Simulation summary

According to r2SCAN + SOC, ScFeSi (I4/mmm) has a spin magnetization μ₀M of 0.51 T.